At the r2SCAN+rVV10 level, orthorhombic AlNbBr8 in Cmcm, orthorhombic shows an electron DOS mass m_de of 6.4 m0, an effective density of states at the conduction band edge at room temperature of 4e+20 per cm³, a spacing of the two lowest CBs of 0.00 eV, a hole effective mass m_p* of 2.4 m0, a density-of-states mass m_d* for holes of 2.3 m0 and a N_v at room temperature of 8.8e+19 per cm³.

At the r2SCAN level, orthorhombic MgCo6Ge6 in Immm, orthorhombic shows a V_zz(Mg) of -1.10 ×10²¹ V/m², an electric field gradient asymmetry η at the magnesium nucleus of 0.01, an absolute value of the nuclear quadrupole coupling constant of magnesium of 5.31 MHz and a highest nuclear quadrupole resonance frequency of magnesium of 1.59 MHz.

At the r2SCAN shifted to the HSE06 gap level, trigonal CsSmW2O8 in P-3m1, trigonal shows a refractive index for 589 nm light polarised normal to the c axis of 1.71 and a n (E ∥ c, λ = 589 nm) of 1.75.

According to r2SCAN, Mg3MoN3 in Cmcm has an electron DOS mass m_de of 0.41 m0, an effective density of states at the conduction band edge at room temperature of 6.7e+18 per cm³, a separation between the lowest conduction band and the next one of the same spin of 0.38 eV, a hole effective mass m_p* of 0.27 m0, a density-of-states mass m_d* for holes of 1.6 m0 and a N_v at room temperature of 5.2e+19 per cm³.

According to r2SCAN, orthorhombic Mg5Tl2 in Ibam, orthorhombic has a V_zz(Tl) of -5.87 ×10²¹ V/m² and an electric field gradient asymmetry η at the thallium nucleus of 0.27.

According to r2SCAN+U+rVV10, orthorhombic CoMn2O6 in Cmce, orthorhombic has a mean combined spin moment of each Co atom and the polarization it induces of 1 Bohr magnetons and a mean combined spin moment of each Mn atom and the polarization it induces of 3 Bohr magnetons.

According to r2SCAN+U, rhombohedral CaPu2F7 in R-3m, rhombohedral has a volume magnetization μ_0M of 0.79 T and an electron spin polarisation at ε_F of 100 %.

At the r2SCAN+rVV10 level, monoclinic CsCuCrTeSe2 in P21/m, monoclinic shows an average atomic basin volume of cesium from Bader analysis of 36.4 Å3, an average atomic basin volume of copper from Bader analysis of 14.0 Å3, an average atomic basin volume of chromium from Bader analysis of 10.9 Å3, an average atomic basin volume of tellurium from Bader analysis of 38.2 Å3 and an average atomic basin volume of selenium from Bader analysis of 30.1 Å3.

According to r2SCAN shifted to the HSE06 gap, monoclinic CaZn2F6 in C2/m, monoclinic has a refractive index in the long-wavelength limit of 1.44, an electronic contribution to the dielectric constant of 2.08, a refractive index at a wavelength of 589 nm of 1.45, a Δn(λ → ∞) of 0.008, a refractive-index anisotropy at 589 nm of 0.009 and an Abbe number of 93.

At the r2SCAN+U level, PbCdNiO4 in Imma shows a magnitude of the Ni spin magnetic moment with spin-orbit coupling of 1.70 Bohr magnetons.

At the r2SCAN level, orthorhombic LaRh2P in Cmcm, orthorhombic shows a V_zz(La) of -4.52 ×10²¹ V/m², an electric field gradient asymmetry η at the lanthanum nucleus of 0.51, an absolute value of the nuclear quadrupole coupling constant of lanthanum of 22.5 MHz, a highest nuclear quadrupole resonance frequency of lanthanum of 4.69 MHz, a V_zz(P) of -2.94 ×10²¹ V/m² and an electric field gradient asymmetry η at the phosphorus nucleus of 0.08.

At the HSE06 level, tetragonal Ti2Ru5SiB2 in P4/mbm, tetragonal shows a calculated band gap of 0.0 eV.

At the r2SCAN level, tetragonal Ba2LaTeO6 in I4/m, tetragonal shows a tellurium site moment of 0.07 Bohr magnetons.

At the r2SCAN level, orthorhombic Y6IrCu5 in Cmmm, orthorhombic shows a maximum ρλ over the transport axes of 14.6 ×10⁻¹⁶ Ω m².

At the r2SCAN+U shifted to the HSE06 gap level, orthorhombic Rb2LiCoF6 in Immm, orthorhombic shows a refractive index for 589 nm light polarised parallel to the a-axis of 1.57, a RI at 589 nm (along b) of 1.56 and a n (E ∥ c, λ = 589 nm) of 1.54.

At the r2SCAN+U level, monoclinic K3AgNi2F9 in C2/m, monoclinic shows a F 2p orbital occupancy per atom of 5.7 and a centre of gravity of the occupied F 2p states with respect to the top of the valence band of -3.20 eV.